Computed values

[r2SCAN] ilmenite cadmium metastannate, substitutional ruthenium on the cadmium site, 1 in 8: total magnetic moment per cell = 0.073 μ_B, largest local magnetic moment (spin contribution) = 0.074 μ_B
[HSE06] Na4BeAlSi4O12Cl in I-4, neutral Si vacancy, 46-atom cell: total magnetic moment per cell = 4 μ_B, largest local magnetic moment (spin contribution) = 0.788 μ_B
[r2SCAN+rVV10] delafossite copper aluminum oxide in R-3m, substitutional rhenium on the copper site, 1 in 16: total magnetic moment per cell = 4 μ_B, largest local magnetic moment (spin contribution) = 1.975 μ_B
[PBEsol] TiTa₃Mn₈ in P3m1, substitutional vanadium on the tantalum site (next to 12 Mn, 3 Ta and 1 Ti), 1 in 9 (remark: doubtful): total magnetic moment per cell = 0.000 μ_B
[PBEsol+U] Ba₂MnO₃ in C2/c, substitutional nitrogen on the oxygen site (site 2 of 4), 1 in 12 (remark: not the ground state): total magnetic moment per cell = 19 μ_B, largest local magnetic moment (spin contribution) = 4.459 μ_B
[PBEsol] delafossite silver gallium oxide in R-3m, substitutional bismuth on the silver site, 1 in 13: total magnetic moment per cell = 1.926 μ_B
[r2SCAN] SnPt₂Se₆, substitutional indium on the tin site in a sheet, 1 in 4 (remark: doubtful: the moment doesn't fit the electron count, so bands are partly filled on this k-mesh): total magnetic moment per cell = 0.512 μ_B, largest local magnetic moment (spin contribution) = 0.040 μ_B
[EV93] ScIn4GaN6 in Cm, C substituting for N (site 5 of 6), 1 in 18: total magnetic moment per cell = 1 μ_B, largest local magnetic moment (spin contribution) = 0.341 μ_B
[LDA] FeIr₇ in I4/mmm, substitutional ruthenium on the iron site, 1 in 4 (remark: doubtful): total magnetic moment per cell = 2.435 μ_B
[GAM] delafossite copper gallium oxide, substitutional molybdenum on the gallium site, 14.3% Mo: total magnetic moment per cell = 3 μ_B, largest local magnetic moment (spin contribution) = 2.570 μ_B
[PBEsol] gahnite (zinc aluminate), substitutional niobium on the zinc site, 1 in 8 (remark: doubtful: the moment doesn't fit the electron count, so bands are partly filled on this k-mesh): total magnetic moment per cell = 2.482 μ_B, largest local magnetic moment (spin contribution) = 1.643 μ_B
[r2SCAN-L] MnHfF₆ in Fm-3m, substitutional tantalum on the hafnium site, 1 in 4: total magnetic moment per cell = 21 μ_B, largest local magnetic moment (spin contribution) = 4.633 μ_B
[rev-vdW-DF2] YHBrI in P-6m2, neutral Y vacancy (site 1 of 2), 32-atom cell (remark: doubtful: the moment doesn't fit the electron count, so bands are partly filled on this k-mesh): total magnetic moment per cell = 0.849 μ_B, largest local magnetic moment (spin contribution) = 0.084 μ_B
[PBEsol] U₃Pd₃Sb₄ in I-43d, substitutional silicon on the antimony site, 12.5% Si: total magnetic moment per cell = 11 μ_B, largest local magnetic moment (spin contribution) = 1.827 μ_B
[PBEsol] CsNa₂F₃ in Immm, substitutional sulfur on the fluorine site (6-fold site), 1 in 15: total magnetic moment per cell = 1 μ_B, largest local magnetic moment (spin contribution) = 0.698 μ_B
[SCAN] In3Al4As5Sb2 in Cm, Pb substituting for In (site 2 of 3), 1 in 9 (remark: doubtful): total magnetic moment per cell = 0.375 μ_B, largest local magnetic moment (spin contribution) = 0.048 μ_B